We ran HSE06 on LaNi₂Si₂ (space group #139) (at the r2SCAN equilibrium geometry) and found that its G/A (ballistic) across (001) is 0.674 ×10¹⁵ S/m², its G/A (ballistic) across (100) is 0.605 ×10¹⁵ S/m², its G/A (ballistic) across (110) is 0.582 ×10¹⁵ S/m², its G/A (ballistic) across (101) is 0.655 ×10¹⁵ S/m² and its G/A (ballistic) across (111) is 0.613 ×10¹⁵ S/m². When Ti3AlC2 (space group P63/mmc) is calculated with r2SCAN with spin–orbit coupling (remark: not checked against measurements), the G/A (ballistic) across (0001) is 0.168 ×10¹⁵ S/m², the G/A (ballistic) across (101̄0) is 0.450 ×10¹⁵ S/m², the G/A (ballistic) across (112̄0) is 0.436 ×10¹⁵ S/m², the G/A (ballistic) across (101̄1) is 0.447 ×10¹⁵ S/m² and the mean ballistic G/A, averaged over all planes is 0.372 ×10¹⁵ S/m². We ran r2SCAN with spin–orbit coupling on Hf₃Ni₄Ge₄ (space group #71) (r²SCAN geometry, a < b < c setting) and found that its G/A (ballistic) across (111) is 0.225 ×10¹⁵ S/m². We ran r²SCAN on Ag₃Sb (space group #59) (r2SCAN-relaxed structure, a < c < b) and found that its G/A (ballistic) across (001) is 0.211 ×10¹⁵ S/m², its G/A (ballistic) across (100) is 0.282 ×10¹⁵ S/m², its G/A (ballistic) across (010) is 0.239 ×10¹⁵ S/m², its G/A (ballistic) across (110) is 0.272 ×10¹⁵ S/m², its G/A (ballistic) across (101) is 0.263 ×10¹⁵ S/m² and its G/A (ballistic) across (011) is 0.232 ×10¹⁵ S/m².